DFT results

Crystal; Symmetry; System; Functional; Result
Ti3TaC2N2; R-3m; neutral Ta vacancy, calculated in a cell of 32 atoms; r²SCAN+SOC; density of states within about 0.4 eV of the Fermi energy 0.305 states/eV per atom
CrTaC2; R-3m; Mn substituting for Cr, x_Mn = 25%; WC; "density of states within about 0.4 eV of the Fermi energy 0.511 states/eV per atom; spin polarization near EF 21.12 %; cell spin magnetic moment 6.613 μ_B; maximum local spin moment 1.958 μ_B"